* zircon-type BiVO$_4$, (001) plane strained biaxially by +1.5%: HSE06 calculated energy gap 4.03 eV
* Ca1 Mg2 O6 W1 in R3: r²SCAN formation energy -2.83 eV atom⁻¹